Simulation summary

- hexagonal La2O3 (P-3m1), Ge on La's site next to interstitial H, charge +1, spin 1/2, about Cs symmetry, nucleus: La with 7 O at 2.33 to 2.75 Å and 1 H at 2.88 Å, 4.03 Å from the atom with the most spin, mean of 2 alike: DD-PBE0 on HSE06 geometries (remark: this charge is never the stable one; the isotropic part lacks core polarization) isotropic ¹³⁹La hyperfine coupling a 14.2 MHz, axial ¹³⁹La hyperfine coupling b (A∥ = a + 2b) 1.41 MHz